First-principles data

* reaction TiCpCl3* → TiCpCl2* + Cl* on Si-terminated C54-TiSi2(111) precovered with 18.4 Si per nm², 1.36 nm² cell: RPBE//rev-vdW-DF2 (remark: the surface itself rearranges; the layer rearranges into a lower form than its reference; the layer is metastable; only an estimate, as no saddle converged; a reactant or product has no intact minimum) energy of the transition state relative to the gas-phase reactant -0.01 eV, energy of the transition state less that on the clean surface, both relative to the gas -1.45 eV
* a-InZnO (In:Zn = 2:1), O atom (bonded to 4 In; 3.62 Å from the defect) at interstitial H (charge -1; as a hydroxyl; nearest metals Zn at 2.6 Å, In at 2.7 Å, In at 2.8 Å, Zn at 2.9 Å and In at 3.1 Å): r2SCAN meta-GGA (remark: such values missed their lab check; a learned potential made the glass; it may ionize in a larger cell; metals trap two of the electrons, and in HSE06 such forms are almost never as stable as charge +1) quadrupole coupling C_Q of ¹⁷O -1.67 MHz, field-gradient asymmetry η 0.80
* amorphous HfO2 with 6.7 OH per 100 Å² of surface, reaction O-H* + Hf(NMe2)4 → O-Hf(NMe2)3* + HNMe2 (Hf(NMe2)4 = tetrakis(dimethylamido)hafnium), 1.19 nm² cell, gas at 10 Pa: transition-state theory on HSE06-D3(BJ)//r2SCAN+rVV10 (remark: r2SCAN+rVV10 missed its lab check on sticking probabilities; a lower path may exist; one patch of a glass that a learned potential made; with estimated vibrations) log10 of the reverse rate constant in s⁻¹ (250 °C) 2.5, log10 of the reaction probability per collision (250 °C) 0.0
* second transition state for Si–Ge bond cleavage by aqueous F⁻ in the SiGe cluster model SiH(GeH3)(OH)-GeH3, 3 further explicit waters, etchant at 1 mol/L, associative path; at this point: Si-Ge breaks: B3LYP-D4/C-PCM Si-Ge distance (bond to the leaving group) 3.047 Å, magnitude of the imaginary frequency 61 cm-1
* MgO, interstitial chlorine atom (Cl_i): DD-RSH-CAM (remark: the guest may have taken a host atom's site; this charge state isn't settled) distance from the Cl atom to its nearest neighbour, Mg (charge +2) 2.32 Å
* α-quartz SiO2, aluminum–magnesium defect pair (Al_Si–Mg_Si), charge -1, C1 symmetry, atom: the defect's O, with 1 O, 1 Si and 1 Mg as neighbours: r2SCAN meta-GGA on-site force constant (stiffest axis, with all other atoms held) 34.6 eV/Å², on-site force constant (middle axis, with all other atoms held) 17.5 eV/Å², on-site force constant (softest axis, with all other atoms held) 4.80 eV/Å²
* an extra Cu atom in amorphous La2Hf2O7, charge +1, mean over cells' lowest sites: r2SCAN meta-GGA (remark: a learned potential made the glass) Bader charge of Cu 0.64 e, net spin moment 0 μB
* interstitial H near the interfaces of the HfO2/SiO2/Si(110) structure, 1.7 Å into the amorphous SiO2 from interface 4, the lower (110) face of Si against SiO2, bonded to 1 O at charge +1, bonded to 2 Hf at charge -1: TASK (remark: one site in one model; one charge is only metastable; the H stays a proton, with its electrons on the stack's own atoms; a charge may be bound only by the small cell; the same calculation in HSE06 missed its lab check) transition level above valence band of Si (+1/0) 1.35 eV
* initially bare Cu(111), after adsorbing 4.6 F per nm², reaction F(g) → F(surface), 0.66 nm² cell: rev-vdW-DF2//r2SCAN+rVV10 (remark: r2SCAN+rVV10 missed its lab check) mean reaction energy (from zero up to this coverage) -3.98 eV
* the gas-phase dissociative ionization e⁻ + Ru(allyl)Br(CO)2 → Ru(allyl)Br(CO)⁺ + CO + 2 e⁻: B2GP-PLYP-D3(BJ)//ωB97X-D3(BJ) (remark: not checked against measurements) thermochemical threshold energy at 0 K 9.55 eV
* amorphous In-Ga oxide (In:Ga = 1:1), 36 In atoms, defect-free, quenched sample 3: r2SCAN meta-GGA (remark: not checked against measurements; a learned potential made the glass) standard deviation over atoms of the initial-state In 1s shift 0.26 eV, lowest initial-state In 1s binding-energy shift (relative to their mean) -0.35 eV, highest initial-state In 1s binding-energy shift (relative to their mean) 0.90 eV
* the Σ29 (730)[001] symmetric tilt grain boundary in bcc Nb: PBEsol + Landauer transport (remark: the same calculation in r2SCAN missed its lab check; may depend on the cell's size) specific resistance 0.607 fΩ m², mean electron reflection probability 54.0 %, Landauer conductance per area 0.8888 ×10¹⁵ S/m²
* amorphous InGaZnO4 of low density (5.24 g/cm³), O atom (bonded to 1 In, 1 Ga and 1 Zn; 2.82 Å from the defect) at an O vacancy holding two H (charge +2; as one H on metal and a hydroxyl; the missing O was bonded to 2 Ga and 1 Zn; nearest metals Ga at 1.8 Å, Zn at 2.0 Å, Ga at 2.7 Å, Zn at 3.1 Å and Zn at 3.6 Å): LAK on r2SCAN geometries (remark: such values missed their lab check; a learned potential made the glass) quadrupole coupling C_Q of ¹⁷O 5.23 MHz
* wz-Al0.75Sc0.25N:Mg,Si with 8.33% Mg and 8.33% Si as percentages of all cation sites, stress-free, one quasi-random Al28Sc12Si4Mg4N48 cell: r2SCAN meta-GGA (remark: the same calculation in r2SCAN+rVV10 missed its lab check) electromechanical coupling kt² 15.1 %
* gas-phase reaction SnMe3(OMe) → SnMe3 + OMe: r2SCAN-D4//PBE0-D3(BJ) (remark: not checked against measurements) bond dissociation enthalpy at 298 K 316.3 kJ/mol
* amorphous In-Ga-Zn oxide (In:Ga:Zn = 1:4:1), 102 O atoms, defect-free, quenched sample 2: r2SCAN meta-GGA (remark: not checked against measurements; a learned potential made the glass) mean initial-state O 1s binding-energy shift (of the 3 bonded to 2 In and 2 Ga, relative to the mean of all) 0.26 eV, mean initial-state O 1s binding-energy shift (of the 22 bonded to 1 In and 2 Ga, relative to the mean of all) -0.03 eV, mean initial-state O 1s binding-energy shift (of the 4 bonded to 1 In, 2 Ga and 1 Zn, relative to the mean of all) -0.03 eV, mean initial-state O 1s binding-energy shift (of the 3 bonded to 1 In, 1 Ga and 2 Zn, relative to the mean of all) 0.30 eV
* aqueous reaction HF + Si(OH)3(OSi(OH)2(OSi(OH)3)) → Si(OH)4 + Si(OH)3(OSiF(OH)2), undissociated molecules at 1 mol/L in pure water, no explicit solvent: PBE0-D3(BJ)/SMD//B3LYP-D4 (remark: checked against only a few measurements; the continuum hydrates HF too weakly) Gibbs energy of reaction at 25 °C -25.5 kJ/mol
* Si–O bond cleavage in SiF3-OB(OH)2 (a borosilicate glass cluster model) by OH⁻ in aqueous solution, 3 further explicit waters, etchant at 1 mol/L, associative path: PBE0-D3(BJ)/SMD//B3LYP-D4 (remark: this method missed its lab check) Gibbs energy barrier at 25 °C (largest rise from the reactants or any minimum reached first) 60.8 kJ/mol, log10 of the Eyring rate per bond in s⁻¹ (25 °C, 1 mol/L of etchant) 2.1
* bare (010) surface of NiSi (space group Pnma, b < a and b < c), surface Ni atom (bonded to 5 Si, and to In of the adsorbate; 0.1 Å below the adsorbate-free surface's top heavy atom) beside intact adsorbed InMe3, coverage 0.89 per nm²: PBEsol ΔSCF on r2SCAN+rVV10 geometries (remark: its lab check passed, but had no case like this; the thin slab distorts; the surface is metastable, as it has a lower form; partly dissociated, with a bond stretched by over 18%; its calibration, in a metal, may not carry over; at best metastable, as a reacted form is lower) core-level Ni 2p3/2 binding energy (from the Fermi level, calibrated to one measured line) 853.13 eV
* β-Si3N4, vacancy–oxygen defect pair (V_Si–O_i), in its lowest form at each charge: r2SCAN meta-GGA (remark: the supercell may bias an open shell's anisotropy; not checked against measurements) lowest principal value of the elastic dipole (positive if it expands the crystal) (charge -3, Fermi level at the valence band top) 7.0 eV, middle principal value of the elastic dipole (positive if it expands the crystal) (charge -3, Fermi level at the valence band top) 13.5 eV, highest principal value of the elastic dipole (positive if it expands the crystal) (charge -3, Fermi level at the valence band top) 17.5 eV
* gaseous SbH2Ph⁻, doublet, anion of: dihydrido(phenyl)antimony: ωB97X-D3(BJ) (remark: the ion is at best metastable) Hirshfeld charge on the Sb atom -0.23 e, least positive Hirshfeld charge on one lone H on the central Sb -0.18 e, most positive Hirshfeld charge on one lone H on the central Sb -0.11 e, Hirshfeld charge on the phenyl ligand -0.48 e, Hirshfeld spin population on the Sb atom 0.57, lowest Hirshfeld spin population on one lone H on the central Sb 0.03
* HfO2 (polar orthorhombic Pca2₁) doped with Ba on 6.25% of the cation sublattice and charge-balanced by vacancies on 3.12% of O sites, stress-free, one quasi-random Hf30Ba2O62 cell: HSE06 on r2SCAN+rVV10 geometries (remark: not checked against measurements) theoretical band gap (counting any defect levels) 5.44 eV
* reaction MoCp(CO)2(NO)(g) + 14/5 CH3OH(g) → Mo(s) + 3/5 CpH(g) + 29/5 HCHO(g) + HCN(g): RPBE//rev-vdW-DF2 (remark: this method missed its lab check, putting depositions too far uphill) electronic reaction energy 4.74 eV, reaction free energy with each gas at 1 bar (200 °C) 1.60 eV, reaction free energy with each gas at 1 bar (300 °C) 1.06 eV, reaction free energy with each gas at 1 bar (400 °C) 0.52 eV
* bare monoclinic-phase ZrO2 (-111) substrate, surface Zr atom (bonded to 6 O and 2 H, and to B of the adsorbate; 1.3 Å below the adsorbate-free surface's top heavy atom) beside reacted B2H6 (rearranged), coverage 0.75 per nm²: r2SCAN ΔSCF on r2SCAN+rVV10 geometries (remark: its lab check passed, but had no case like this; its calibration, in a metal, may not carry over; other products may be lower; less sure for a transition metal in a compound) core-level Zr 3d5/2 binding energy (from the vacuum level of the adsorbate-free surface, calibrated to one measured line) 186.80 eV
* LaNiAsO (space group P4/nmm), r2SCAN structure: r2SCAN + Boltzmann transport with a constant mean free path (remark: this method missed its lab check; the mean Hall coefficient's sign depends on the scattering that is assumed; the bands' parts of the mean Hall coefficient nearly cancel, so unequal scattering could change even its sign; so anisotropic that a polycrystal's value can lie far from the mean; numerically unsure, as it hardly conducts in one direction) ordinary weak-field Hall coefficient at 295 K (negative if electron-like) (field along a) 0.911 ×10⁻¹⁰ m³/C, ordinary weak-field Hall coefficient at 295 K (negative if electron-like) (field along c) -0.960 ×10⁻¹⁰ m³/C, ordinary weak-field Hall coefficient at 295 K (negative if electron-like) (averaged over directions) 0.287 ×10⁻¹⁰ m³/C
* SiC (space group P63mc), stacking fault (3,2) on (0001), 4H polytype, Zhdanov numbers counted towards the Si face: r2SCAN meta-GGA expansion normal to the fault -0.004 Å, step in an electron's potential energy across the fault (going towards the cation face) -0.063 eV
* gas-phase dissociative electron attachment e⁻ + MgMeCl → MgCl + CH3⁻: PBE0-D3(BJ)//ωB97X-D3(BJ) (remark: not checked against measurements) thermochemical threshold energy at 0 K 2.66 eV
* amorphous oxide with a metal composition of In:Ga:Zn = 3:1:1, O atom (neighbours In at 2.11 Å (which has 6 O), In at 2.13 Å (6 O), In at 2.14 Å (6 O), In at 2.40 Å (6 O)), defect-free, quenched sample 3, 1 eV broadening, energy scale calibrated to ZnO's measured peak: r2SCAN with a full core hole (remark: such values missed their lab check; a learned potential made the glass) onset of the O K-edge absorption (where the cross-section reaches 0.25 Mb) 531.57 eV, centroid of the O K-edge absorption (over 528 to 548 eV) 538.25 eV, peak energy of the O K-edge absorption (1st of 2 peaks) 533.7 eV, peak energy of the O K-edge absorption (2nd of 2 peaks) 539.1 eV
* GaN (wurtzite), B content 16.7% of cation sites, stress-free, one quasi-random Ga40B8N48 cell: r2SCAN meta-GGA (remark: not checked against measurements) static permittivity perpendicular to c (at fixed strain) 10.05, static permittivity along c (at fixed strain) 11.77
* single Cu atom on pristine α-Al2O3(0001): transition-state theory on r2SCAN+rVV10 (remark: this method missed its lab check on barriers) rate per path of hopping in the easiest direction (25 °C) 1.3e+08 s⁻¹, rate per path of hopping in the easiest direction (100 °C) 9e+08 s⁻¹, rate per path of hopping in the easiest direction (250 °C) 8e+09 s⁻¹, rate per path of hopping in the easiest direction (400 °C) 2.7e+10 s⁻¹
* an adlayer of EtCp on Ir(111), 1.03 nm² cell: rev-vdW-DF2 (remark: not checked against measurements) mean formation energy per adsorbate (1.0 per nm², against CH4(g) and H2(g)) 4.65 eV, mean formation energy per adsorbate (1.9 per nm², against CH4(g) and H2(g)) 4.83 eV, mean formation energy per adsorbate (2.9 per nm², against CH4(g) and H2(g)) 5.13 eV
* polar orthorhombic (Pca21) HfO2 with Ba on 3.12% of the cation sites and compensating vacancies on 1.56% of the O sites, (001) film at +2% biaxial strain, one quasi-random Hf31BaO63 cell, uniform polarization reversal with oxygen crossing the cation planes, through Pbcm: r2SCAN+rVV10 (remark: not checked against measurements) switching barrier 164.4 meV per formula unit, energy of the reversed state relative to the start, with the dopants left in place 0.0 meV per formula unit, spontaneous polarization (half the charge switched along c) 68.5 μC/cm²